Calculated properties

Fe3Cm(BO3)4 in R32, no. 155 | r2SCAN+U | distance to the next valence band of its spin 0.15 eV
Cs2NaMoBr6 in Fm-3m, no. 225 | r2SCAN+U+rVV10 | distance to the next valence band of its spin 0.11 eV